First-principles data

| Crystal | Space group | System | Theory | Electronic density of states near the Fermi level (within about 0.4 eV) [states/eV per atom] |
|---|---|---|---|---|
| Cu3Al | I4/mmm, No. 139 | Pd(Cu) center (site 2 of 2), 16.7% Pd doping | HSE06 hybrid DFT | 0.254 |
| SrPd2Au4 | I4/mmm, No. 139 | neutral V(Pd) center, 28 atoms/cell | HSE06 hybrid DFT | 0.216 |